Simulation summary

With transition-state theory on ωB97M(2)//PBE0-D3(BJ), we obtain for the gas-phase reaction Ga(NEt2)3 → Ga(NHEt)(NEt2)2 + C2H4 (remark: not checked against measurements) a common logarithm of the unimolecular rate coefficient in the high-pressure limit (s⁻¹), 200 °C of -16.8, a common logarithm of the unimolecular rate coefficient in the high-pressure limit (s⁻¹), 300 °C of -11.5 and a common logarithm of the unimolecular rate coefficient in the high-pressure limit (s⁻¹), 400 °C of -7.8.
Calculations on the gas-phase reaction Se(vinyl)2 → SeH(vinyl) + C2H2 with transition-state theory on ωB97M-V (remark: not checked against measurements) yield a common logarithm of the unimolecular rate coefficient in the high-pressure limit (s⁻¹), 200 °C of -23.1, a common logarithm of the unimolecular rate coefficient in the high-pressure limit (s⁻¹), 300 °C of -16.6 and a common logarithm of the unimolecular rate coefficient in the high-pressure limit (s⁻¹), 400 °C of -12.0.
Calculations on the gas-phase reaction SiH3(NEtMe) → SiH3(NHMe) + C2H4 with transition-state theory on ωB97M-V//PBE0-D3(BJ) (remark: not checked against measurements) yield a common logarithm of the unimolecular rate coefficient in the high-pressure limit (s⁻¹), 200 °C of -18.9, a common logarithm of the unimolecular rate coefficient in the high-pressure limit (s⁻¹), 300 °C of -13.3 and a common logarithm of the unimolecular rate coefficient in the high-pressure limit (s⁻¹), 400 °C of -9.3.
With transition-state theory on ωB97M-V//PBE0-D3(BJ), we obtain for the gas-phase reaction Sc(NHMe)3 → ScH(NHMe)2 + HN=CH2 (remark: not checked against measurements; the saddle lies below the separated products) a common logarithm of the unimolecular rate coefficient in the high-pressure limit (s⁻¹), 200 °C of -4.5, a common logarithm of the unimolecular rate coefficient in the high-pressure limit (s⁻¹), 300 °C of -0.5 and a common logarithm of the unimolecular rate coefficient in the high-pressure limit (s⁻¹), 400 °C of 2.3.